Computed values

Li2PaPuCl8 in P-1 / r2SCAN+U / Fermi-level density of states: 0.26 per eV per atom
AgK3S2 in #167 / r2SCAN+rVV10 / Bader partial charge averaged over K sites: 0.79 e / Bader partial charge averaged over Ag sites: 0.07 e / Bader partial charge averaged over S sites: -1.23 e